First-principles data

At the HSE06 on r²SCAN geometries level, an O atom (bonded to 1 Ga and 2 Zn; 3.18 Å from the defect) at an O vacancy holding one H (charge +1; as H on metal; the missing O was bonded to 3 In and 1 Zn; nearest metals Zn at 1.8 Å, In at 2.2 Å, In at 2.3 Å, In at 2.5 Å and Zn at 3.0 Å) in InGaZnO4 in the amorphous phase (remark: such values missed their lab check; a learned potential made the glass) shows a ¹⁷O QCC (C_Q) of 3.35 MHz.